DFT results

Task: estimate the rev-vdW-DF2 result for the reaction Hf(HI)NI* → HfNI* + HI* on Hf/N-terminated HfN(100) (remark: a lower path, on which other bonds change too, may exist; freeing the products takes more than this barrier; the saddle is mainly another motion than the bond's breaking; a reactant or product has no intact minimum).
Answer: d$_{TS}$(Hf-I), breaking bond 3.25 Å, ν‡ (magnitude of the imaginary frequency, fixed slab) 20 cm-1, net QTAIM charge on the adsorbate in the transition state -0.82 e and zero-point energy correction to the forward activation energy 0.04 eV